* platinum cluster (n = 6) on a bare TiC(100) substrate, lowest-energy geometry found, no chemical reaction with the support: RPBE (remark: the same calculation in r2SCAN+rVV10 missed its lab check; a larger cell may hold a lower, longer shape) binding energy per atom against isolated adatoms (positive if bound) 0.55 eV, energy to detach one atom as an isolated adatom 0.58 eV, energy per atom relative to the bulk metal 0.35 eV, binding energy per atom against free atoms (positive if bound) 4.48 eV, energy to split into adsorbed clusters of 4 and 2 atoms 1.20 eV, energy to split into adsorbed clusters of 3 and 3 atoms 1.06 eV
* Au_3/CoSi2(111) (bare, Si-Co-Si-terminated), lowest-energy geometry found, no chemical reaction with the support: r2SCAN+rVV10 (remark: this method missed its lab check) binding energy per atom against isolated adatoms (positive if bound) -0.35 eV, energy to detach one atom as an isolated adatom -0.37 eV, energy per atom relative to the bulk metal 0.01 eV, binding energy per atom against free atoms (positive if bound) 3.81 eV
* 5-atom aluminum cluster adsorbed on the α-cristobalite SiO2(101) surface bearing 2.4 trimethylsiloxy and 2.4 OH groups per nm², lowest-energy geometry found, no chemical reaction with the support: r2SCAN+rVV10 (remark: this method missed its lab check; may include a change of the surface itself; an atom lies within the surface; includes the cost of raising sunken adatoms to the surface; rests on an intact structure that is metastable against reacting with the surface) binding energy per atom against isolated adatoms (positive if bound) 1.21 eV, energy to detach one atom as an isolated adatom 1.80 eV
* Ag_2/β-Si3N4(10-10) with surface NH2 and NH densities of 4.5 and 4.5 nm⁻², respectively, lowest-energy geometry found, no chemical reaction with the support: DFT-PBEsol (remark: the same calculation in r2SCAN+rVV10 missed its lab check; may include a change of the surface itself) binding energy per atom against isolated adatoms (positive if bound) 1.21 eV, energy to detach one atom as an isolated adatom 2.41 eV, energy per atom relative to the bulk metal 1.34 eV, binding energy per atom against free atoms (positive if bound) 1.75 eV
* 3-atom iron cluster on the bare (110) surface of rutile TiO2, lowest-energy geometry found, no chemical reaction with the support: rev-vdW-DF2 (remark: the same calculation in r2SCAN+rVV10 missed its lab check; depends on the slab's thickness) binding energy per atom against isolated adatoms (positive if bound) 0.33 eV, energy to detach one atom as an isolated adatom 0.83 eV, energy per atom relative to the bulk metal 1.82 eV, binding energy per atom against free atoms (positive if bound) 3.22 eV
* 4-atom Mg cluster on the Mo(110) surface, lowest-energy geometry found, no chemical reaction with the support: DFT-PBEsol (remark: the same calculation in r2SCAN+rVV10 missed its lab check; a larger cell may hold a lower, longer shape) binding energy per atom against isolated adatoms (positive if bound) 0.09 eV, energy to detach one atom as an isolated adatom 0.13 eV, energy per atom relative to the bulk metal -0.58 eV, binding energy per atom against free atoms (positive if bound) 2.30 eV, energy to split into adsorbed clusters of 2 and 2 atoms 0.17 eV
* 3-atom Re cluster on the Cu(100) surface, lowest-energy geometry found, no chemical reaction with the support: RPBE (remark: the same calculation in r2SCAN+rVV10 missed its lab check) binding energy per atom against isolated adatoms (positive if bound) 1.63 eV, energy to detach one atom as an isolated adatom 2.18 eV, energy per atom relative to the bulk metal 2.73 eV, binding energy per atom against free atoms (positive if bound) 4.31 eV
* 4-atom Pd cluster on θ-TaN(0001) with a full layer of NH in the sites of the next N, lowest-energy geometry found, no chemical reaction with the support: DFT-PBEsol (remark: the same calculation in r2SCAN+rVV10 missed its lab check; an idealized termination) binding energy per atom against isolated adatoms (positive if bound) 1.06 eV, energy to detach one atom as an isolated adatom 1.93 eV, energy per atom relative to the bulk metal 2.08 eV, binding energy per atom against free atoms (positive if bound) 2.37 eV
* Ti_2 cluster on Si(100)-(2×1) with H on both dimer atoms, one apiece, putative global minimum, including any reaction with the surface: DFT-PBEsol (remark: the same calculation in r2SCAN+rVV10 missed its lab check; an atom lies within the surface; it reacts with the surface, and a lower structure may well be missing) binding energy per atom against isolated adatoms (positive if bound) 0.32 eV
* Fe_3 cluster on 1L-MoSe2, lowest-energy geometry found, no chemical reaction with the support: DFT-PBEsol (remark: the same calculation in r2SCAN+rVV10 missed its lab check; rests on an intact structure that is metastable against reacting with the surface) binding energy per atom against isolated adatoms (positive if bound) 0.59 eV, energy to detach one atom as an isolated adatom 1.50 eV, energy per atom relative to the bulk metal 2.66 eV, binding energy per atom against free atoms (positive if bound) 2.99 eV
* Mn 2-atom cluster supported on TiN(111) with a complete F layer occupying the next layer of N sites, lowest-energy geometry found, no chemical reaction with the support: DFT-PBEsol (remark: the same calculation in r2SCAN+rVV10 missed its lab check; its magnetic state differs between methods; an idealized termination) binding energy per atom against isolated adatoms (positive if bound) 0.63 eV, energy to detach one atom as an isolated adatom 1.26 eV, binding energy per atom against free atoms (positive if bound) 0.74 eV
* a 6-atom Re cluster on Ti(0001), lowest form found, unreacted with the surface: DFT-PBEsol (remark: the same calculation in r2SCAN+rVV10 missed its lab check; includes a change of the slab's own moment; a larger cell may hold a lower, longer shape; the program warned about an electronic state; the slab's magnetism may be an artefact) binding energy per atom against isolated adatoms (positive if bound) 0.43 eV, energy to detach one atom as an isolated adatom 0.62 eV
* indium cluster (n = 2) on a bare GaAs(110) substrate, lowest-energy geometry found, no chemical reaction with the support: HSE06+D3(BJ)//r2SCAN+rVV10 (remark: the same calculation in r2SCAN+rVV10 missed its lab check; the flat form isn't level) binding energy per atom against isolated adatoms (positive if bound) 0.11 eV, energy to detach one atom as an isolated adatom 0.23 eV, binding energy per atom against free atoms (positive if bound) 2.24 eV
* cluster of 4 Nb atoms on adsorbate-free Ge(100) in the p(2×2) buckled-dimer reconstruction, lowest-energy geometry found, no chemical reaction with the support: HSE06+D3(BJ)//r2SCAN+rVV10 (remark: the same calculation in r2SCAN+rVV10 missed its lab check; may include a change of the surface itself; an atom lies within the surface; the flat form isn't level) binding energy per atom against isolated adatoms (positive if bound) 0.57 eV
* 4-atom Sn cluster on the Ir(111) surface, lowest-energy geometry found, no chemical reaction with the support: DFT-PBEsol (remark: the same calculation in r2SCAN+rVV10 missed its lab check) binding energy per atom against isolated adatoms (positive if bound) 0.05 eV, energy to detach one atom as an isolated adatom 0.02 eV, energy to split into adsorbed clusters of 2 and 2 atoms -0.02 eV
* cobalt cluster (n = 3) on a bare AlN(10-10) substrate, lowest-energy geometry found, no chemical reaction with the support: DFT-PBEsol (remark: the same calculation in r2SCAN+rVV10 missed its lab check) binding energy per atom against isolated adatoms (positive if bound) 0.81 eV, energy to detach one atom as an isolated adatom 1.79 eV, energy per atom relative to the bulk metal 1.69 eV, binding energy per atom against free atoms (positive if bound) 4.13 eV